DFT results

crystal; system; method; remark; infrared band strength per cell for out-of-plane polarisation [km/mol]
hydroxylated (101) face of α-cristobalite SiO2 with 4.9 OH nm⁻² present as single silanols; band of the bend of OH bonded to Si and Zn (one mode per cell) at the reacting site before the step Zn-O-H* + HfCl4 → Zn-O-HfCl3* + HCl (earlier: ZnMe2 binds at O-H and loses Me as CH4, then H2O replaces the grafted group's Me with OH, releasing CH4), simulation cell of 1.6 nm²; rev-vdW-DF2; not checked against measurements; 24